Simulation summary

| formula | space group | system | method | remark | result |
|---|---|---|---|---|---|
| HfNb3N4 | Pm-3m | - | WC | - | average volume per atom 10.8 Å³/atom |
| half-Heusler LuNiSb | - | - | PBE | - | lowest zone-center optical phonon frequency (negative if imaginary) 153.0 cm⁻¹ |
| IrNi7Si8 | Cm, monoclinic | under an applied pressure of 4 GPa | PBEsol | - | average volume per atom 12.0 Å³/atom |
| cubic BaCl2 | Fm-3m | +1.5% uniaxial strain along [001] | PBE | - | reciprocal of the direction-averaged inverse hole effective mass 1.255 m_e; strain energy 0.886 meV atom⁻¹; uniaxial stress (tension positive) 0.615 GPa |
| AgCuLi4P2 | R3m, rhombohedral | - | PBE | - | density ρ 4.077 g/cm^3; average nearest-neighbour interatomic distance 2.524 Å; unit cell dimension a 4.218 Å; c-axis lattice parameter 20.70 Å; mean bond length between the P site and its 14 nearest neighbours 2.758 Å |
| CuAu-ordered Ga2AsSb | P-4m2 | - | r2SCAN | - | density ρ 5.425 g/cm^3; average nearest-neighbour interatomic distance 2.529 Å; unit cell dimension a 4.175 Å; c-axis lattice parameter 5.903 Å; mean bond length between the Ga site and its 4 nearest neighbours 2.558 Å |
| AsBi4BrO4 | C2/m, monoclinic | - | PBE | - | shortest Bi–X distance (X in the first shell) 2.230 Å; maximum first-shell Bi–neighbour separation r_max 2.445 Å |
| K2MoO6Ti | Amm2, orthorhombic | - | PBE | doubtful: it includes the strain energy of another functional's geometry | ΔEf -2.46 eV/atom |
| MoSSe3W | P3m1, trigonal | (0001) in-plane biaxial strain of +3% | HSE06@PBE | - | theoretical bandgap energy 0.73 eV |
| BeCGeTe | I212121, orthorhombic | (010) in-plane biaxial strain of +3% | PBE | - | D(E) averaged from about 0.2 eV below to about 0.2 eV above EF 0.199 states/eV per atom |
| BeCo2Ti | Fm-3m, cubic | - | PBE | - | ΔEf -0.43 eV/atom |
| HfSe8Zr3 | P-4m2, tetragonal | - | PBEsol | - | theoretical bandgap energy 0.26 eV |